First-principles data

Calculations on Cu2InGaO4 (space group Pnnm) with DFT (PBEsol) (remark: doubtful) yield a hole effective mass m_h* harmonically averaged over directions of 2.901 mₑ. With PBEsol+D3(BJ), we obtain for RbLiCdS2 (space group P3m1, No. 156) a hole effective mass m_h* harmonically averaged over directions of 0.628 mₑ. Calculations on Cd2GaPN4 (space group Pmn21, No. 31) with DFT-LDA yield a hole effective mass m_h* harmonically averaged over directions of 1.164 mₑ. Calculations on Li2InBS4 (space group I-4) with hybrid DFT (HSE06) yield an average volume per atom of 19 A^3/atom.